| Crystal | Symmetry | System | Theory | Remark | Result |
|---|---|---|---|---|---|
| amorphous In-Ga-Zn-O (In:Ga:Zn = 4:1:1) | - | Zn atom (bonded to 4 O at 1.85 to 2.03 Å), quenched structure 7, no defects | HSE06 on r2SCAN geometries | such values missed their lab check; a learned potential made the glass | nuclear quadrupole coupling constant C_Q of ⁶⁷Zn -28.3 MHz |
| alpha-quartz SiO₂ | P3₂21 | defect pair of a S atom occupying an O lattice site and a Zr atom occupying a Si lattice site (S_O–Zr_Si), charge +1, spin 1/2, about C1 symmetry, nucleus: O with 2 Si at 1.61 to 1.62 Å, 3.24 Å from the atom with the most spin | PBEsol on HSE06 geometries | - | isotropic hyperfine parameter a for ¹⁷O -7.82 MHz; ¹⁷O anisotropic HFCC A_aniso (A∥ = A_iso + 2A_aniso) -2.99 MHz; e²qQ/h for ¹⁷O -5.06 MHz; N↑ − N↓ in the atom's Voronoi cell 0.023 electrons |
| vapor-phase conversion of GeH₄ and NH₂ into GeH₃ and NH₃ by an abstraction mechanism | - | - | transition-state theory with Eckart tunneling on r2SCAN-D4//ωB97X-D3(BJ) | - | log₁₀ of the rate coefficient in cm³ molecule⁻¹ s⁻¹ at 100 °C in the high-pressure limit -11.2; log₁₀ of the rate coefficient in cm³ molecule⁻¹ s⁻¹ at 200 °C in the high-pressure limit -11.1; log₁₀ of the rate coefficient in cm³ molecule⁻¹ s⁻¹ at 300 °C in the high-pressure limit -11.1; log₁₀ of the rate coefficient in cm³ molecule⁻¹ s⁻¹ at 400 °C in the high-pressure limit -11.0 |
| ZrC | Fm3̄m | under (110)[11̄0] shear, all other stress components relaxed | r²SCAN | - | relative volume change at 1.4% shear strain 0.0 %; relative volume change at 3.5% shear strain 0.2 %; relative volume change at 7% shear strain 0.7 %; relative volume change at 10.5% shear strain 1.5 % |
| rutile MgF₂ | P4₂/mnm | Ag interstitial (Agᵢ), using elemental reference phases for the atomic chemical potentials | rev-vdW-DF2 with HSE06 band edges | a lower state may be missing; the guest may have taken a host atom's site; not checked against measurements | E_form (E_F at midgap) 4.38 eV; most stable charge state with the Fermi level at midgap 1 e |
| amorphous Ga2O3 | - | O atom (bonded to 3 Ga; 2.53 Å from the defect) at an O vacancy holding two H (charge +2; as one H on metal and a hydroxyl; the missing O was bonded to 3 Ga; nearest metals Ga at 1.8 Å, Ga at 1.8 Å, Ga at 2.3 Å, Ga at 2.9 Å and Ga at 3.3 Å) | r²SCAN | such values missed their lab check; a learned potential made the glass | ¹⁷O quadrupole coupling constant (C_Q) 4.95 MHz; η (EFG) 0.13 |
| HfS2 (P-3m1) with P on 1.04% of the S sites (3.1×10²⁰ cm⁻³) | - | bulk layered structure, periodically repeated neutral impurities, r2SCAN+rVV10 lattice of the pure host, spin-orbit coupling not included | TASK on r2SCAN+rVV10 geometries | not checked against measurements; one dopant per cell can't show mixed charge states | ratio of free-carrier concentration in the host bands to dopant concentration 0.00 |
| isolated Rh(ads) at step B (triangular microfacet) of Hf(0001) | - | - | transition-state theory on PBEsol | the same calculation in r2SCAN+rVV10 missed its lab check on barriers | rate constant k(25 °C) per path for hops along the step's lower edge 4.3e+10 s⁻¹ |